First-principles data

## calcium-doped TiO2 anatase (1 Ca in place of titanium and 1 vacant oxygen site in 8 formula units), most stable of the configurations tested, unstressed
DFT-LDA results
remark: the same calculation in r2SCAN+rVV10 missed its lab check; the anatase cell is probably only metastable; these methods wrongly put other TiO2 phases below rutile
energy relative to rutile: -63.7 meV per formula unit

## anatase TiO2 supercell of 8 formula units with 1 Al substituting for Ti and 1 F for O, most stable of the configurations tested, unstressed
DFT (PBEsol) results
remark: the same calculation in r2SCAN+rVV10 missed its lab check; these methods wrongly put other TiO2 phases below rutile
energy relative to rutile: -26.0 meV per formula unit